Computed values

- Cd2ZnSe3 in Imm2, (100) surface, ending in Cd2ZnSe3 over Cd2ZnSe3, from the bulk band edges: hybrid DFT (HSE06) ionisation energy 6.2 eV